Formula & Case & Method & Remark & Result \\
\hline
CH2CHC adsorbed on Ru(0001) & - & r2SCAN+rVV10//rev-vdW-DF2 & the same calculation in rev-vdW-DF2 missed its lab check & E$_{form}$ using CH$_4$ gas and H$_2$ gas as references 2.35 eV \\
CH$_3$C(CH)O(ads) on Rh(111) & - & rev-vdW-DF2 & this method missed its lab check & ΔE$_{form}$ with CH$_4$, H$_2$O and H$_2$ gases as the energy reference 2.42 eV \\
O_i in a-In-Ga-Zn-O (In:Ga:Zn = 2:1:1) & at a site where it rests at charge 0 as a peroxide ion, with O bonded to Zn at 2.06 Å, In at 2.18 Å, In at 2.40 Å, and O bonded to In at 2.16 Å, In at 2.19 Å, Zn at 2.28 Å, Fermi level at the conduction band minimum, against ½O2 & DD-PBE0 & a learned potential made the glass; not checked against measurements, and a related check on crystals missed; one site in one model & formation energy in charge state 0 0.98 eV; formation energy in charge state -2 -1.34 eV \\
H adatom on Mo(321) precovered with 13.5 H atoms per nm² & surface cell area 1.11 nm² & RPBE//rev-vdW-DF2 & the same calculation in rev-vdW-DF2 missed its lab check on clean surfaces & reaction energy of formation from gaseous H$_2$ -0.27 eV; shift in adsorption energy vs. the clean surface (positive if weaker) 0.42 eV \\
Co(CO)$_3$(ads) on Co(0001) & - & optB88-vdW//rev-vdW-DF2 & the same calculation in rev-vdW-DF2 missed its lab check; a ligand is bound by another atom than usual & ΔE$_f$ [Co(s), CH$_4$(g), H$_2$O(g), H$_2$(g) reference] 3.79 eV \\
CH$_3$C(O)CHCCHCH(ads) on Ir(111) & - & optB88-vdW//rev-vdW-DF2 & the same calculation in rev-vdW-DF2 missed its lab check & ΔE$_{form}$ with CH$_4$, H$_2$O and H$_2$ gases as the energy reference 5.13 eV \\
Cl_O in amorphous In-Ga-Zn-O (In:Ga:Zn = 4:1:1) & O site with d(O–Ga) = 2.00 Å, d(O–Zn) = 2.07 Å and d(O–In) = 2.27, 2.30 Å in the defect-free cell, ε$_F$ at CBM, μ = ½E(Cl$_2$) and ½E(O$_2$) & HSE06 (relaxed in HSE06) & a learned potential made the glass; not checked against measurements; one site in one model; includes a lasting rearrangement of the glass & formation energy in charge state +1 1.21 eV \\
dmap adsorbed on Al/Ni-terminated NiAl(110) & dmap: 1-dimethylamino-2-propoxide & r2SCAN+rVV10//rev-vdW-DF2 & the same calculation in rev-vdW-DF2 missed its lab check & E$_f$ (vs. CH$_4$(g), H$_2$O(g), NH$_3$(g), H$_2$(g)) 3.40 eV \\
interstitial Cl in amorphous In-Ga-Zn oxide (In:Ga:Zn = 2:2:1) & at a site where it rests at charge -1 as a chloride ion, with Cl bonded to Ga at 2.30 Å, In at 2.64 Å, In at 2.80 Å, Fermi level at the conduction band minimum, against ½Cl2 & HSE06 (relaxed in HSE06) & a learned potential made the glass; not checked against measurements; one site in one model & formation energy in charge state -1 -0.88 eV \\
adsorbed CHCC on the Mo–Si-terminated t-MoSi$_2$(110) surface (t = tetragonal) & - & RPBE//rev-vdW-DF2 & the same calculation in rev-vdW-DF2 missed its lab check & E$_{form}$ using CH$_4$ gas and H$_2$ gas as references 5.30 eV \\
Cl on O's site in amorphous InGaZnO4 & at an O site originally bonded to Ga at 1.83 Å, Zn at 1.93 Å, Zn at 1.96 Å, Fermi level at the conduction band minimum, against ½Cl2 and ½O2 & r2SCAN meta-GGA & a learned potential made the glass; not checked against measurements; one site in one model; in a larger cell the conduction band may take its electrons; includes a lasting rearrangement of the glass & formation energy in charge state -1 3.21 eV \\
CHCHCHO adsorbed on Cu(111) & - & optB88-vdW//rev-vdW-DF2 & the same calculation in rev-vdW-DF2 missed its lab check & ΔE$_{form}$ with CH$_4$, H$_2$O and H$_2$ gases as the energy reference 4.42 eV \\
amorphous In-Ga-O (In:Ga = 1:2) containing one interstitial O$_2$ molecule & site next to a void, relaxing at q = 0 to triplet O$_2$ with no O–metal bonds, Fermi level at the CBM, referenced to gas-phase O$_2$ & HSE06 hybrid DFT & a learned potential made the glass; not checked against measurements, and a related check on crystals missed; without dispersion; one site in one model & formation energy in charge state 0 1.95 eV; formation energy in charge state -1 0.47 eV; formation energy in charge state -2 -0.17 eV \\
an interstitial O2 molecule in amorphous In2O3 & mean over sites beside voids, Fermi level at the conduction band minimum, against O2 gas & DD-PBE0 & a learned potential made the glass; not checked against measurements, and a related check on crystals missed; without dispersion & formation energy in charge state 0 1.21 eV; formation energy in charge state -1 0.57 eV; formation energy in charge state -2 0.20 eV \\
fluorine incorporated in place of oxygen in an amorphous Ga-Zn-O network (Ga-to-Zn ratio of 1 to 5) & O site, original bond lengths 1.82 Å (Ga) and 1.96, 2.02, 2.38 Å (Zn), Fermi energy at the CBM, relative to ½F$_2$ and ½O$_2$ & r2SCAN meta-GGA & a learned potential made the glass; not checked against measurements; one site in one model & formation energy in charge state +1 -0.66 eV; formation energy in charge state -1 0.27 eV \\
Cp adsorbed on Si-terminated CoSi2(111) precovered with 16.1 Si per nm² & surface cell area 1.12 nm² & r2SCAN+rVV10//rev-vdW-DF2 & the same calculation in rev-vdW-DF2 missed its lab check on clean surfaces & E$_{form}$ using CH$_4$ gas and H$_2$ gas as references 5.62 eV; shift in adsorption energy vs. the clean surface (positive if weaker) -0.28 eV \\
fluorine incorporated in place of oxygen in an amorphous In-Ga-O network (In-to-Ga ratio of 3 to 1) & O site, original bond lengths 1.95 Å (Ga) and 2.14, 2.26, 2.45 Å (In), Fermi energy at the CBM, relative to ½F$_2$ and ½O$_2$ & DD-PBE0 & a learned potential made the glass; not checked against measurements; one site in one model; includes a lasting rearrangement of the glass & formation energy in charge state -1 1.92 eV \\
SiH$_2$OCH(CH$_3$)$_2$ adsorbed on C54-TiSi$_2$(111) with Si termination & - & RPBE//rev-vdW-DF2 & the same calculation in rev-vdW-DF2 missed its lab check & E$_f$ (vs. CH$_4$(g), H$_2$O(g), SiH$_4$(g), H$_2$(g)) 2.01 eV \\
Pt(PF$_3$) adsorbate on PtSi(011) with Si termination, indexed with axes b < a < c & - & rev-vdW-DF2 & this method missed its lab check & ΔE$_f$ [Pt(s), HF(g), PH$_3$(g), H$_2$(g) reference] -2.77 eV \\
near-interfacial oxygen vacancy in the Al$_2$O$_3$/Al$_{0.25}$Ga$_{0.75}$N(0001) system & a-Al$_2$O$_3$/Al$_{0.25}$Ga$_{0.75}$N(0001) Ga-face, interface 1, 3.0 Å into the a-Al$_2$O$_3$, site bonded to 4 Al, E$_F$ = E$_{VBM}$(Al$_{0.25}$Ga$_{0.75}$N), O$_2$ molecule reference & HISS & one site in one model; a lower structure may be missing; not checked against measurements & defect formation energy in charge state +2 -0.64 eV \\
fluorine incorporated in place of oxygen in an amorphous In-Zn-O network (In-to-Zn ratio of 1 to 5) & O site, pre-defect bonds 1.98/2.01 Å to Zn and 2.16/2.23 Å to In, E$_F$ = E$_C$, vs. ½F$_2$ and ½O$_2$ & DD-PBE0 & a learned potential made the glass; not checked against measurements; one site in one model & formation energy in charge state +1 -0.70 eV; formation energy in charge state -1 0.53 eV \\
adsorbed cyclo[CCCCHCHCH] on the Al-terminated RuAl(100) surface & - & r2SCAN+rVV10//rev-vdW-DF2 & the same calculation in rev-vdW-DF2 missed its lab check & E$_{form}$ using CH$_4$ gas and H$_2$ gas as references 8.57 eV \\
CH$_3$CC(ads) on W(110) & - & rev-vdW-DF2 & this method missed its lab check & E$_{form}$ using CH$_4$ gas and H$_2$ gas as references 1.12 eV \\
adsorbed SiH$_2$I on the Ni-terminated (100) surface of δ-Ni$_2$Si (axis convention b < a < c) & - & optB88-vdW//rev-vdW-DF2 & the same calculation in rev-vdW-DF2 missed its lab check; a pose with a barely broken bond is lower; some starts fell apart, so it may be short-lived & ΔE$_{form}$ with SiH$_4$, HI and H$_2$ gases as the energy reference -2.78 eV \\
SiCH₃/NiSi(111) with mixed Ni/Si termination & - & optB88-vdW//rev-vdW-DF2 & the same calculation in rev-vdW-DF2 missed its lab check & ΔE$_{form}$ with CH$_4$, SiH$_4$ and H$_2$ gases as the energy reference -0.74 eV \\